DFT results

PdNi2 (space group C2/c), +1.6% biaxial strain in the (010) plane by PBEsol → distance from nickel to the furthest atom in its first coordination sphere 2.624 Å, (010) out-of-plane strain -1.200 %
RuPdNi2Ge4 (space group Pm), -2.25% biaxial strain in the (001) plane by PBEsol → distance from nickel to the furthest atom in its first coordination sphere 2.635 Å, (001) out-of-plane strain 2.579 %
MoNi3 (space group Pmmn) by PBEsol → distance from nickel to the furthest atom in its first coordination sphere 2.560 Å
ScNbNi2 (space group Pm), +3% uniaxial strain parallel to [001] by PBE → distance from nickel to the furthest atom in its first coordination sphere 3.062 Å, average strain perpendicular to the loading direction -1.155 %
RuCoNi (space group Cm), (100)-plane biaxial strain: +2.4% by PBEsol → distance from nickel to the furthest atom in its first coordination sphere 2.642 Å, (100) out-of-plane strain -2.671 %
Pt4Pd3NiSi8 (space group Pm), (001)-plane biaxial strain: +2% by r²SCAN → distance from nickel to the furthest atom in its first coordination sphere 2.960 Å, (001) out-of-plane strain -1.637 %
TiMo2NiSi4 (space group Pm), -2% uniaxial strain parallel to [100] by PBE → distance from nickel to the furthest atom in its first coordination sphere 2.558 Å, average strain perpendicular to the loading direction 0.719 %
NiCu (space group C2/m), -1.2% uniaxial strain along [010] by LDA → distance from nickel to the furthest atom in its first coordination sphere 2.479 Å, average strain perpendicular to the loading direction 0.392 %
wolframite nickel tungsten oxide, -1.2% uniaxial strain parallel to [100] by PBE → distance from nickel to the furthest atom in its first coordination sphere 2.073 Å, average strain perpendicular to the loading direction 0.352 %
CoNi2Si6 (space group Immm) by r²SCAN → distance from nickel to the furthest atom in its first coordination sphere 2.327 Å
YNiC2 (space group Amm2) by r²SCAN → distance from nickel to the furthest atom in its first coordination sphere 1.979 Å
NiAl2 (space group Immm) by PBE → distance from nickel to the furthest atom in its first coordination sphere 2.732 Å
PdNiGe2 (space group Pmn2_1) by PBEsol → distance from nickel to the furthest atom in its first coordination sphere 2.929 Å
PtNiSi2 (space group Pmn21), +1.5% uniaxial strain along [010] by PBEsol → distance from nickel to the furthest atom in its first coordination sphere 2.827 Å, average strain perpendicular to the loading direction -0.499 %
PtNiGe2 (space group Pmc2_1), (001)-plane biaxial strain: +2.4% by PBE → distance from nickel to the furthest atom in its first coordination sphere 2.538 Å, (001) out-of-plane strain -2.308 %
Rh2Co4Ni (space group Imm2) by PBE → distance from nickel to the furthest atom in its first coordination sphere 2.780 Å
E-phase TiNiSi, (001)-plane biaxial strain: +1% by PBEsol → distance from nickel to the furthest atom in its first coordination sphere 2.903 Å, (001) out-of-plane strain -0.676 %
RuCoPdNi (space group Pmmm), +3% biaxial strain in the (001) plane by PBE → distance from nickel to the furthest atom in its first coordination sphere 2.709 Å, (001) out-of-plane strain -2.965 %
Fe3NiB4 (space group Imm2), -2% uniaxial strain along [001] by PBEsol → distance from nickel to the furthest atom in its first coordination sphere 2.133 Å, average strain perpendicular to the loading direction 0.608 %
PtPdNi2Si4 (space group Pm), (001)-plane biaxial strain: +0.8% by PBEsol → distance from nickel to the furthest atom in its first coordination sphere 2.820 Å, (001) out-of-plane strain -0.785 %
PtNiS2 (space group Pmmm), (001)-plane biaxial strain: -1.5% by PBEsol → distance from nickel to the furthest atom in its first coordination sphere 2.155 Å, (001) out-of-plane strain 1.279 %
MgNiZn (space group Imma), at 6 GPa by PBEsol → distance from nickel to the furthest atom in its first coordination sphere 2.857 Å, dilatation ΔV/V -4.843 %
Co2Ni3Si10 (space group C2/m), (001)-plane biaxial strain: +2% by PBE → distance from nickel to the furthest atom in its first coordination sphere 2.403 Å, (001) out-of-plane strain -1.769 %
NiSb2 (space group Pnnm), -1% biaxial strain in the (010) plane by PBE → distance from nickel to the furthest atom in its first coordination sphere 2.580 Å, (010) out-of-plane strain 0.570 %